We ran r2SCAN meta-GGA on KCuHfS3 (Cmcm) (gap: HSE06, wavelength: 589, thickness: 500) and found that its calculated Kane energy parameter of the lowest vertical band-to-band transition is 0.12 eV. We ran r2SCAN meta-GGA on NH4Ga(HPO3)2 (P63) and found that its average volume per atom is 9.7 Å³/atom. We ran anisotropic Eliashberg theory in PBEsol on SrYAl2Si2 (P63/mmc) and found that its superconducting transition temperature from anisotropic Eliashberg theory is 0.0 K. We ran r2SCAN meta-GGA on Cs2O7SrTa2 (P-1, #2) and found that its heat of formation is -2.84 eV atom⁻¹. When B2RhTi2 (Cmmm, #65) is calculated with a learned potential, which relaxed it where DFT didn't, the MLIP-relaxed volume is 10.93 Å³/atom, the formation energy (MLIP relaxation, no DFT) is -0.909 eV atom⁻¹ and the energy above the convex hull after relaxation with a machine-learned potential alone is 22 meV per atom. We ran r2SCAN meta-GGA on O4Rb3Ta (I-42m, #121) and found that its calculated minimum vertical gap between the valence and conduction bands is 4.07 eV. When CaPdF4 (I4/mcm) is calculated with HSE06 hybrid DFT, the calculated minimum vertical gap between the valence and conduction bands is 3.43 eV. When Ba5O6 (Cm, #8) is calculated with r2SCAN meta-GGA, the static dielectric constant ε0 is 30.6.